Formula & Symmetry & Case & experimental value & Method & Result \\
\hline
NiPtO2 & R-3m & - & - & r²SCAN+U & formation energy -0.90 eV per atom \\
ScNb5C6 & P-3m1 & (01-14) surface & - & r2SCAN & work function φ 3.65 eV \\
ThSeS & F-43m & - & - & HSE06+D3 & theoretical VBM–CBM gap 2.98 eV \\
Cs$_2$Co$_3$CuAs$_4$ & C222 & - & - & r2SCAN & modulus of rigidity (G) 28 GPa; Young's modulus 67 GPa \\
alpha-sodium azide & - & - & NaN3 (R-3m): formation enthalpy = 22 kJ/mol (298 K) & r²SCAN+rVV10 & formation energy -0.17 eV per atom \\
calcium wolframate (110) surface & C2/m & - & - & r2SCAN & IP 6.89 eV \\
layered perovskite Ca$_3$Ti$_2$O$_7$ & - & - & static permittivity = 46 (ceramic, microwave frequency) & r2SCAN & static relative permittivity 68.2 \\
SnV$_2$O$_7$ & Pa-3 & - & - & r2SCAN & r2SCAN electronic dielectric constant 3.47 \\
Cu$_2$MgGeTe$_4$ & I-42m & - & - & strained cells' stresses (r²SCAN+rVV10) & longitudinal modulus C$_L$ as entered in AMSET 81 GPa \\
Be$_2$GeSiN$_4$ & Pmn2$_1$ & - & - & r2SCAN & K$_0$ 227 GPa \\
magnesium boronitride & P4/mmm & - & - & AMSET without the carriers' screening of phonons (r²SCAN's bands fitted to HSE06's, with spin-orbit coupling) & μ$_n$ at 900 K from AMSET 14 cm²/Vs; AMSET power factor at 900 K and optimal electron doping 2.5 μW/(cm K²); S (AMSET, n$_e$ = 10¹⁹ cm⁻³, T = 900 K) -285 μV/K; maximum figure of merit zT under electron doping at 900 K using an assumed lattice thermal conductivity 0.19; AMSET-calculated n-type mobility at 900 K along the axis with the second-highest mobility 17 cm²/Vs; electron POP scattering rate at 900 K (undoped crystal) 327.4 per ps \\
TiTaVO$_6$ & P4$_2$nm & - & - & r²SCAN+U with the gap of HSE06, with independent particles & k$_{film}$(193 nm) 1.09; refractive index n of the film at 193 nm 2.37 \\
Zn2Sn2As3P & C2 & - & - & HSE06 & theoretical direct band gap 0.97 eV \\
Cs$_3$KHf$_2$O$_6$ & P2$_1$/m & - & - & r2SCAN & r2SCAN electronic dielectric constant 3.18 \\
Na$_5$Sb & Pmmn & - & - & r2SCAN & calculated density 2.01 g cm⁻³; signed distance to the hull of all other phases (positive above) 101 meV/atom; cohesive energy per atom 1.60 eV per atom; total density of states (TDOS) at E$_F$ 0.10 per eV per atom \\
Sc6As5Se & C2/m & - & - & r2SCAN & volume 20.5 Å^3/atom \\